{"formula": "MoRb2O3F2", "sg": "Pm, #6", "xc": "r2SCAN", "computed E_gap [eV]": 3.82}